First-principles data

HSE predicts that Dion–Jacobson RbCa₂Ta₃O₁₀ has a formation enthalpy of -2.97 eV atom⁻¹. r²SCAN predicts that the barium zinc oxide Ba₂ZnO₃ [Cmcm, #63] has a calculated minimum vertical gap between the valence and conduction bands of 2.35 eV.